DFT results

La4Pt3Au (Pmm2), neutral La vacancy (next to 2 Au and 5 Pt), 32-atom cell by DFT-r2SCAN => avg. 1NN radial relaxation around the defect (+ outward, − inward) 0.131 Å, largest displacement of a host atom 0.265 Å
Ti3Pt3GeSi2 (Imm2), vanadium atom occupying a Ti lattice site (site 1 of 2), 1 out of 12 by DFT-PBEsol => net spin magnetization integrated over the cell 0.927 μB, largest on-site spin moment 0.853 μB
β1-K2ThF6, neutral F vacancy (10-fold site), supercell size: 27 atoms by DD-RSH-CAM => computed widest gap in the density of states around EF 8.125 eV, computed occupied-unoccupied gap 4.016 eV, net spin magnetization integrated over the cell 1 μB, largest on-site spin moment 0.151 μB
(001) WP4 surface (C2/c), 8.1 Å thin film by DFT-PBEsol => computed Eg 0.00 eV
Fr2ThI6 (P-3m1), (10-10) surface, 7.3 Å film by HISS (remark: doubtful: it includes the strain energy of another functional's geometry) => surface energy per unit area 0.06 J/m²
Mn3Sb2 (R-3m), (10-11) surface, 13.4 Å film by DFT-PBEsol (remark: doubtful) => near-Fermi-level density of states (DOS, window half-width ≈ 0.2 eV) 0.587 states/eV per atom, spin polarisation in the vicinity of the Fermi level 21.71 %, largest on-site spin moment 2.614 μB
Y3InO (Pm-3m), Sn atom occupying an In lattice site, 1 out of 8 by DFT-PBEsol => ΔE_sub -0.23 eV
Rb2SnAs2 (Ibam), Te substituting for As, 1 in 12 by DFT-HSE06 => computed widest gap in the density of states around EF 0.828 eV, computed occupied-unoccupied gap 0.447 eV, net spin magnetization integrated over the cell 1 μB, largest on-site spin moment 0.144 μB
Mo2IrRh5 (Amm2), neutral Mo on the Rh site (site 2 of 3), pure-element reservoirs, 32-atom supercell by DFT-HSE06 (remark: doubtful: it includes the strain energy of another functional's geometry) => formation energy E_f 0.01 eV
SrSeO3 (P21/m), (100) surface, 4.2 Å film by DFT-PBEsol => surface energy per unit area 0.64 J/m²
VB3 (C2/m), Ga atom occupying a B lattice site (4-fold site), 1 out of 18 by WC => near-Fermi-level density of states (DOS, window half-width ≈ 0.4 eV) 0.209 states/eV per atom
Mn8Co4Si3Ge (P-43m) by PET-OMat-S (machine-learned potential) => formation energy per atom -0.35 eV atom⁻¹